r2SCAN meta-GGA gives Sc4Cu2AuZn (R-3m) a per-atom electron population of the occupied Zn(3d) states of 9.9 and an occupied Zn 3d band center relative to the Fermi level of -7.29 eV.

r2SCAN meta-GGA predicts that CaNi2RuGa4 (R-3m) has a per-atom electron population of the occupied Ni(3d) states of 8.9, an occupied Ni 3d band center relative to the Fermi level of -2.06 eV, a per-atom electron population of the occupied Ru(4d) states of 7.5, an occupied Ru 4d band center relative to the Fermi level of -2.62 eV, a per-atom electron population of the occupied Ga(4s) states of 1.2 and an occupied Ga 4s band center relative to the Fermi level of -6.84 eV.

r2SCAN+U gives CaFe2CmO6 (P-1) a per-atom electron population of the occupied O(2p) states of 5.1 and an occupied O 2p band centre relative to the VBM of -2.99 eV.

r2SCAN meta-GGA gives Ca2ZnAl7 (P4mm) a per-atom electron population of the occupied Zn(3d) states of 9.9, an occupied Zn 3d band center relative to the Fermi level of -7.96 eV, a per-atom electron population of the occupied Al(3p) states of 2.5 and an occupied Al 3p band center relative to the Fermi level of -3.37 eV.

r2SCAN meta-GGA gives La2CdIrO6 (P21/c) a per-atom electron population of the occupied Ir(5d) states of 6.7, an occupied Ir 5d band centre relative to the VBM of -3.35 eV, a per-atom electron population of the occupied O(2p) states of 4.9 and an occupied O 2p band centre relative to the VBM of -3.65 eV.

r2SCAN meta-GGA gives Zr3Ni2PdZn3 (P-62m) a per-atom electron population of the occupied Zn(3d) states of 9.9 and an occupied Zn 3d band center relative to the Fermi level of -7.28 eV.

r2SCAN meta-GGA predicts that Ba3LaRhO6 (R-3c) has a per-atom electron population of the occupied Ba(5p) states of 5.8, an occupied Ba 5p band centre relative to the VBM of -11.79 eV, a per-atom electron population of the occupied La(5d) states of 1.3, an occupied La 5d band centre relative to the VBM of -3.11 eV, a per-atom electron population of the occupied La(4f) states of 0.3 and an occupied La 4f band centre relative to the VBM of -2.24 eV.

r2SCAN+rVV10 gives C3H8ClNO2 (P21/c) a per-atom electron population of the occupied N(2p) states of 3.9, an occupied N 2p band centre relative to the VBM of -7.17 eV, a per-atom electron population of the occupied Cl(3p) states of 5.7 and an occupied Cl 3p band centre relative to the VBM of -0.44 eV.

r2SCAN meta-GGA predicts that northupite (Na3Mg(CO3)2Cl) has a per-atom electron population of the occupied C(2p) states of 1.4, an occupied C 2p band centre relative to the VBM of -5.84 eV, a per-atom electron population of the occupied O(2p) states of 4.9, an occupied O 2p band centre relative to the VBM of -2.99 eV, a per-atom electron population of the occupied Cl(3p) states of 5.8 and an occupied Cl 3p band centre relative to the VBM of -1.48 eV.

r2SCAN meta-GGA predicts that SrMnIrGe2 (I-4m2) has a per-atom electron population of the occupied Ge(4p) states of 3.3 and an occupied Ge 4p band center relative to the Fermi level of -3.31 eV.

r2SCAN+rVV10 predicts that C12H8B2I2 (C2/m) has a per-atom electron population of the occupied C(2p) states of 3.1, a per-atom electron population of the occupied H(1s) states of 0.7, an occupied H 1s band centre relative to the VBM of -5.25 eV, a per-atom electron population of the occupied B(2p) states of 2.1, a per-atom electron population of the occupied I(5p) states of 5.1 and an occupied I 5p band centre relative to the VBM of -1.12 eV.

r2SCAN+U predicts that Cs2CaPu3O12 (P-1) has a per-atom electron population of the occupied Cs(5p) states of 5.9, an occupied Cs 5p band centre relative to the VBM of -7.20 eV, a per-atom electron population of the occupied Pu(6d) states of 1.6, an occupied Pu 6d band centre relative to the VBM of -3.72 eV, a per-atom electron population of the occupied Pu(5f) states of 4.8 and an occupied Pu 5f band centre relative to the VBM of -2.19 eV.

r2SCAN+U+rVV10 predicts that K3FeCl5 (I422) has a per-atom electron population of the occupied K(3p) states of 6.0, an occupied K 3p band centre relative to the VBM of -12.42 eV, a per-atom electron population of the occupied Fe(3d) states of 6.2, an occupied Fe 3d band centre relative to the VBM of -3.63 eV, a per-atom electron population of the occupied Cl(3p) states of 5.7 and an occupied Cl 3p band centre relative to the VBM of -2.28 eV.

r2SCAN meta-GGA gives La2AgGa (Fm-3m) a per-atom electron population of the occupied La(5d) states of 2.1, an occupied La 5d band center relative to the Fermi level of -1.81 eV, a per-atom electron population of the occupied La(4f) states of 0.2, an occupied La 4f band center relative to the Fermi level of -1.18 eV, a per-atom electron population of the occupied Ag(4d) states of 9.7 and an occupied Ag 4d band center relative to the Fermi level of -5.00 eV.

r2SCAN meta-GGA predicts that TiTa5 (Cmmm) has a per-atom electron population of the occupied Ti(3d) states of 2.8, an occupied Ti 3d band center relative to the Fermi level of -1.25 eV, a per-atom electron population of the occupied Ta(5d) states of 4.1 and an occupied Ta 5d band center relative to the Fermi level of -1.69 eV.

r2SCAN meta-GGA gives Mn6Fe6GeSi3 (R-3m) a per-atom electron population of the occupied Mn(3d) states of 5.8, an occupied Mn 3d band center relative to the Fermi level of -2.80 eV, a per-atom electron population of the occupied Fe(3d) states of 7.1, an occupied Fe 3d band center relative to the Fermi level of -1.89 eV, a per-atom electron population of the occupied Ge(4s) states of 1.4 and an occupied Ge 4s band center relative to the Fermi level of -10.17 eV.

r2SCAN meta-GGA gives Y2Pd2Pt4B (I4/mmm) a per-atom electron population of the occupied B(2p) states of 2.6 and an occupied B 2p band center relative to the Fermi level of -5.61 eV.

r2SCAN meta-GGA gives calcium metavanadate (CaV2O6) (Pmn21) a per-atom electron population of the occupied V(3d) states of 2.9, an occupied V 3d band centre relative to the VBM of -3.23 eV, a per-atom electron population of the occupied O(2p) states of 4.8 and an occupied O 2p band centre relative to the VBM of -2.23 eV.

r2SCAN meta-GGA gives YZrIn2 (P4/mmm) a per-atom electron population of the occupied In(5p) states of 2.2 and an occupied In 5p band center relative to the Fermi level of -2.46 eV.

r2SCAN+U gives La2MnO5 (P21/c) a per-atom electron population of the occupied La(5d) states of 1.1, an occupied La 5d band centre relative to the VBM of -2.23 eV, a per-atom electron population of the occupied La(4f) states of 0.2, an occupied La 4f band centre relative to the VBM of -1.38 eV, a per-atom electron population of the occupied Mn(3d) states of 4.8 and an occupied Mn 3d band centre relative to the VBM of -3.78 eV.

r2SCAN meta-GGA gives ZrTi2 (Cmcm) a per-atom electron population of the occupied Zr(4d) states of 3.3, an occupied Zr 4d band center relative to the Fermi level of -1.67 eV, a per-atom electron population of the occupied Ti(3d) states of 2.9 and an occupied Ti 3d band center relative to the Fermi level of -1.31 eV.

r2SCAN+U predicts that CdFe2PaO6 (P1) has a per-atom electron population of the occupied Pa(5f) states of 1.5, an occupied Pa 5f band centre relative to the VBM of -3.29 eV, a per-atom electron population of the occupied O(2p) states of 5.0 and an occupied O 2p band centre relative to the VBM of -3.75 eV.

r2SCAN meta-GGA gives Pd5Pt2Cu (Immm) a per-atom electron population of the occupied Pd(4d) states of 9.3, an occupied Pd 4d band center relative to the Fermi level of -2.68 eV, a per-atom electron population of the occupied Pt(5d) states of 8.9, an occupied Pt 5d band center relative to the Fermi level of -3.19 eV, a per-atom electron population of the occupied Cu(3d) states of 9.8 and an occupied Cu 3d band center relative to the Fermi level of -1.74 eV.

r2SCAN meta-GGA predicts that Hf2IrCu (P4/mmm) has a per-atom electron population of the occupied Hf(5d) states of 3.1, an occupied Hf 5d band center relative to the Fermi level of -2.91 eV, a per-atom electron population of the occupied Ir(5d) states of 7.9, an occupied Ir 5d band center relative to the Fermi level of -3.72 eV, a per-atom electron population of the occupied Cu(3d) states of 9.7 and an occupied Cu 3d band center relative to the Fermi level of -3.40 eV.